r2SCAN+D3(BJ) gives MgRaPH (P3m1) (biaxial ε∥ = -1%, (0001) plane) a cell volume per atom of 22.2 Å3/atom. optB86b-vdW gives AlPd2Y (P63/mmc) a cell volume per atom of 18.6 Å3/atom. r2SCAN+D3(BJ)-ATM gives ordered TiTaSe0.5S0.5 (Imma) a heat of formation of -0.98 eV/atom. LDA gives CuAgZr2 (P4mm) a density of states within about 0.2 eV of the Fermi energy of 0.566 states/eV per atom and an avg. Fermi velocity vF of 4.972 10⁵ m/s.